Simulation summary

According to GAM, Sc2In4Te3S5 [Pm] (remark: doubtful: it includes the strain energy of another functional's geometry) has a ΔE_mix vs. R-3m ScIn2Te4 and R-3m ScIn2S4 of 0.184 meV atom⁻¹.